DFT results

Q: What does r2SCAN meta-GGA give for a Si dangling bond with three Si back-bonds near the SiO2/Si0.75Ge0.25(001) interface, the Si0.75Ge0.25 strained to Si (0.8 Å into the Si0.75Ge0.25 from interface 2, total charge 0, reaction: Si• + HF → Si-F + H) (remark: one path at one site in one model; the released atom ends up bonded, not free; not checked against measurements)?
A: The initial-state energy on the reaction path, measured from the bare neutral dangling bond and isolated HF is -0.13 eV, the ETS − E(DB⁰) − E(HF, gas) is 0.90 eV and the reaction energy ΔEr with non-interacting reactants and non-interacting products is 0.35 eV.

Q: What does HISS give for an unsaturated bond on a Ga atom bonded to three N atoms, close to the interface of Al2SiO5 on GaN(0001) (0.9 Å into the GaN from interface 1, the Ga face, (0001), of GaN against Al2SiO5, total charge 0, reaction: Ga• + HF → Ga-F + H) (remark: one path at one site in one model; not checked against measurements)?
A: The initial-state energy on the reaction path, measured from the bare neutral dangling bond and isolated HF is 1.23 eV, the ETS − E(DB⁰) − E(HF, gas) is 1.40 eV, the EFS relative to neutral DB + HF(g) is 0.74 eV and the reaction energy ΔEr with non-interacting reactants and non-interacting products is 0.42 eV.

Q: What does HSE06 hybrid DFT give for an unsaturated bond on a Ga atom bonded to three N atoms, close to the interface of SiO2 on the polar faces of GaN (0.7 Å into the GaN from interface 1, the Ga face, (0001), of GaN against SiO2, total charge 0, reaction: among the atoms of Ga• + HF, a step that breaks N-Ga, Ga-F and O-H and forms Ga-H, Ga-F and Ga-O) (remark: one path at one site in one model; not checked against measurements)?
A: The initial-state energy on the reaction path, measured from the bare neutral dangling bond and isolated HF is -1.13 eV, the EFS relative to neutral DB + HF(g) is 0.24 eV and the reaction energy ΔEr with non-interacting reactants and non-interacting products is 0.74 eV.

Q: What does r2SCAN+rVV10 give for a Si dangling bond back-bonded to three O atoms near the interface of SiO2 on the polar (0001) and (000-1) faces of 4H-SiC (4.6 Å into the amorphous SiO2 from interface 1, the Si face, (0001), of 4H-SiC against SiO2, total charge 0, reaction: Si• + HF → Si-F + H) (remark: one path at one site in one model; the released atom ends up bonded, not free; an end point may not be fully relaxed; the reactants have a lower arrangement; not checked against measurements)?
A: The initial-state energy on the reaction path, measured from the bare neutral dangling bond and isolated HF is -0.36 eV.

Q: What does RPBE give for a threefold-coordinated As with a dangling bond (bonded to one Al, one Ga and one In) near the interface of Al2O3 on As-terminated (001) In0.5Ga0.5As (1.1 Å into the In0.5Ga0.5As from interface 1, the upper As-terminated (001) face of In0.5Ga0.5As against Al2O3, total charge 0, reaction: among the atoms of As• + HF, a step that breaks F-H and forms As-H) (remark: one path at one site in one model; not checked against measurements)?
A: The initial-state energy on the reaction path, measured from the bare neutral dangling bond and isolated HF is 0.70 eV, the EFS relative to neutral DB + HF(g) is 0.04 eV and the reaction energy ΔEr with non-interacting reactants and non-interacting products is 0.82 eV.

Task: estimate the r2SCAN meta-GGA result for a Si dangling bond (backed by two Si and one O) near the interface of SiO2 on Si(001) (model 3) (0.7 Å into the Si from interface 2, total charge 0, reaction: Si• + HF → Si-F + H) (remark: one path at one site in one model; the released atom ends up bonded, not free; not checked against measurements).
Answer: initial-state energy on the reaction path, measured from the bare neutral dangling bond and isolated HF 0.27 eV, EFS relative to neutral DB + HF(g) -0.65 eV and reaction energy ΔEr with non-interacting reactants and non-interacting products 0.16 eV

Task: estimate the HSE06 hybrid DFT result for an unsaturated bond on a Si atom bonded to three N atoms, close to the interface of Si3N4 on the polar faces of Al0.25Ga0.75N (1.0 Å into the amorphous Si3N4 from interface 2, the N face, (000-1), of Al0.25Ga0.75N against Si3N4, total charge 0, reaction: Si• + HF → Si-F + H) (remark: one path at one site in one model; the released atom ends up bonded, not free; the start is hardly a minimum; not checked against measurements).
Answer: initial-state energy on the reaction path, measured from the bare neutral dangling bond and isolated HF -0.34 eV

Q: What does LC-ωPBE give for an unsaturated bond on a Si atom bonded to three other Si atoms, close to the interface of HfSiO4 on Si(001) (0.6 Å into the Si from interface 1, the upper (001) face of Si against HfSiO4, total charge 0, reaction: Si• + HF → Si-F + H) (remark: one path at one site in one model; the released atom ends up bonded, not free; not checked against measurements)?
A: The initial-state energy on the reaction path, measured from the bare neutral dangling bond and isolated HF is -0.33 eV, the EFS relative to neutral DB + HF(g) is 0.35 eV and the reaction energy ΔEr with non-interacting reactants and non-interacting products is 0.30 eV.

Task: estimate the r2SCAN+rVV10 result for a Si dangling bond (backed by two O and one Ge) near the interface of SiO2 on Ge(001) (1.1 Å into the amorphous SiO2 from interface 2, total charge 0, reaction: Si• + HF → Si-F + H) (remark: one path at one site in one model; the released atom ends up bonded, not free; not checked against measurements).
Answer: initial-state energy on the reaction path, measured from the bare neutral dangling bond and isolated HF -0.52 eV, ETS − E(DB⁰) − E(HF, gas) -0.40 eV and reaction energy ΔEr with non-interacting reactants and non-interacting products -0.63 eV

Task: estimate the LC-ωPBE result for a Si dangling bond (backed by three Si, a centre of the Pb family) near the interface of Si4O5N2 on (001) silicon (0.9 Å into the Si from interface 1, total charge 0, reaction: Si• + HF → Si-F + H) (remark: one path at one site in one model; the released atom ends up bonded, not free; an end point may not be fully relaxed; the path dips below its start; not checked against measurements).
Answer: initial-state energy on the reaction path, measured from the bare neutral dangling bond and isolated HF 0.70 eV